Simulation summary

Compound  Case  Functional  Remark  Electronic energy of the fourth intermediate relative to the separated reactants (with the bond broken and a new group on the center) [kJ/mol]  Fifth transition-state electronic energy relative to separated reactants (H-transfer step) [kJ/mol]  Electronic energy change from the isolated reactants to the product complex [kJ/mol]
Si–Ge bond cleavage in SiF3-Ge(SiH3)3 (a cluster model of SiGe) by F⁻ in aqueous solution  associative attack at 1 molar etchant, with 3 more water molecules included explicitly  ωB97M-V/SMD//B3LYP-D4  this method missed its lab check  -94.5  -81.3  -178.9